First-principles data

body-centered cubic elemental sodium by GGA-PBEsol => density 1.052 g/cm³; vs measured: density = 0.966 g/cm³ (bcc, 293 K, X-ray)
TiWS$_3$Te (P3m1) by PBE+D3(BJ) => density 6.566 g/cm³, mean distance to the nearest neighbour 2.470 Å, lattice constant a 3.243 Å, lattice constant c 12.65 Å, mean distance from the Ti site to its 6 nearest neighbours 2.592 Å
W$_2$SeTe$_3$ (P2$_1$/m) by r2SCAN+D3(BJ) => density 9.204 g/cm³, mean distance to the nearest neighbour 2.678 Å, lattice constant a 6.250 Å, lattice constant b 3.436 Å, lattice constant c 14.04 Å, β of the conventional cell 96.86 °
Al$_2$GeSiO$_7$ (Cm) by GGA-PBEsol => density 3.833 g/cm³, mean distance to the nearest neighbour 1.705 Å, lattice constant a 6.355 Å, lattice constant b 7.837 Å, lattice constant c 4.924 Å, β of the conventional cell 109.6 °
In$_2$Mg$_3$N$_4$ (C2/c) by GGA-PBE => density 4.780 g/cm³, mean distance to the nearest neighbour 2.109 Å, lattice constant a 11.54 Å, lattice constant b 7.253 Å, lattice constant c 5.963 Å, β of the conventional cell 93.41 °
zincblende gallium monophosphide, -2% biaxial strain in the (001) plane by GGA-PBE => density 4.109 g/cm³, mean distance to the nearest neighbour 2.365 Å, shortest distance from P to its first shell of neighbours 2.365 Å, longest distance from P to its first shell of neighbours 2.365 Å, strain normal to the (001) plane 1.663 %; vs measured: unstrained GaP (zincblende, F-43m): density = 4138 kg/m³ (298 K)
CdBa$_3$F$_8$ (Pm$\bar{3}$m) by GGA-PBE => density 5.063 g/cm³, mean distance to the nearest neighbour 2.529 Å, lattice constant a 6.054 Å, mean distance from the Ba site to its 8 nearest neighbours 2.671 Å
WTaO$_4$ (Cmmm) by GGA-PBEsol => density 10.45 g/cm³, mean distance to the nearest neighbour 1.995 Å, lattice constant a 7.005 Å, lattice constant b 7.048 Å, lattice constant c 2.760 Å, mean distance from the Ta site to its 6 nearest neighbours 2.043 Å
AlBa2NbO6 (P4/mmm) by GGA-PBEsol => density 6.423 g/cm³, mean distance to the nearest neighbour 2.125 Å, lattice constant a 3.994 Å, lattice constant c 7.950 Å, mean distance from the Al site to its 6 nearest neighbours 2.002 Å
BaPbTiSnO6 (F-43m), -2.4% uniaxial strain along [001] by GGA-PBE => density 7.530 g/cm³, mean distance to the nearest neighbour 2.157 Å, shortest distance from O to its first shell of neighbours 1.934 Å, longest distance from O to its first shell of neighbours 2.100 Å, mean transverse strain 0.695 %
Cu$_3$NiCo$_2$ (P$\bar{3}$m1) by GGA-PBE => density 8.909 g/cm³, mean distance to the nearest neighbour 2.496 Å, lattice constant a 2.512 Å, lattice constant c 12.52 Å, mean distance from the Co site to its 12 nearest neighbours 2.517 Å
LiHgTe (Pnma) by GGA-PBEsol => density 7.970 g/cm³, mean distance to the nearest neighbour 2.846 Å, lattice constant a 7.850 Å, lattice constant b 4.475 Å, lattice constant c 7.951 Å, mean distance from the Hg site to its 16 nearest neighbours 3.505 Å